DFT results

DFT-r2SCAN predicts that ReOs3B4 [P-6m2] has a formation energy per atom of -0.3 eV/atom.